DFT results

[DFT-PBEsol] triclinic CaTl₂HgF₆ (space group P1): theoretical largest energy gap near the Fermi level = 2.941 eV, theoretical gap between the highest occupied and lowest unoccupied levels = 2.941 eV
[DFT-PBEsol] diamond cubic Si, substitutional Br dopant, 1 in every 54 substituted (remark: doubtful): substitution energy = 2.08 eV
[vdW-DF2] LuPtSn (space group P-62m): DOS near E_F (about ±0.2 eV) = 0.335 states/eV per atom
[PBEsol+DMFT] corundum-type Ti₂O₃: maximum dynamically screened moment of a d shell in the paramagnetic state = 0.159 Bohr magnetons, maximum instantaneous local moment of a d shell = 1.329 Bohr magnetons
[DFT-r2SCAN] CuAgTlAlS4 (space group I-4): directionally averaged hole effective mass (harmonic mean) = 0.388 m0, Hill-averaged shear modulus G_H = 22.18 GPa, Young's modulus (Voigt–Reuss–Hill average) = 59.92 GPa, elastic stiffness constant C11 = 86.59 GPa, elastic stiffness constant C12 = 59.05 GPa, elastic stiffness constant C13 = 57.90 GPa
[DFT (LDA)] Ni2Sn3, (0001) film, about 12 Å thick, with In for the outermost Sn (remark: doubtful): DOS near E_F (about ±0.2 eV) = 0.463 states/eV per atom
[DFT-PBEsol] hexagonal Ti₃FeAl₃Si₂ (space group P6̄2m), substitutional vanadium on the Ti site, 11.1% V doping: DOS near E_F (about ±0.4 eV) = 0.776 states/eV per atom
[DFT-PBEsol] rhombohedral Mg₄Rh₂PtAu (space group R3̄m): DOS near E_F (about ±0.2 eV) = 0.177 states/eV per atom, Hill-averaged shear modulus G_H = 62.79 GPa, Young's modulus (Voigt–Reuss–Hill average) = 161.2 GPa, elastic stiffness constant C11 = 221.5 GPa, elastic stiffness constant C12 = 82.89 GPa, elastic stiffness constant C13 = 68.45 GPa
[DFT-HSE06] orthorhombic HfTi₂SiO₈(100) slab (space group Cmm2), 9.6 Å slab: ionization potential = 8.37 eV
[PBEsol+DMFT] orthorhombic BaVS₃(010) slab, 22.8 Å slab: theoretical band gap = 0.00 eV
[CHGNet 0.3.0 (machine-learned potential)] monoclinic Zn₈BS₉ (space group Cm), two solute atoms near each other: pair association energy (negative favors association) = -0.152 eV
[vdW-DF2] orthorhombic CdZn₂Te₃(010) slab (space group Imm2), 19.7 Å slab: conduction band minimum below the vacuum level = 4.45 eV